Computed values

When Sc_Hf-Zr_Hf in monoclinic HfO2 [P21/c, monoclinic] (0 charge state, S = 1/2, symmetry close to C1) is calculated with PBEsol on HSE06 geometries, the net spin on all the Hf atoms is -0.04 electrons, the net spin on all the O atoms is 1.05 electrons, the net spin on all the Sc atoms is -0.01 electrons and the net spin on all the Zr atoms is 0.00 electrons. We ran DD-PBE0 on HSE06 geometries on Sc on Hf's site next to Y on Zr's site in HfZrO4 [Pc] (polar orthorhombic phase, Hf and Zr in alternate (001) planes, charge -1, spin 1/2, about C1 symmetry) (remark: this charge is never the stable one) and found that its net spin on all the Hf atoms is -0.01 electrons, its net spin on all the O atoms is 1.03 electrons, its net spin on all the Sc atoms is -0.01 electrons, its net spin on all the Y atoms is 0.00 electrons and its net spin on all the Zr atoms is -0.01 electrons.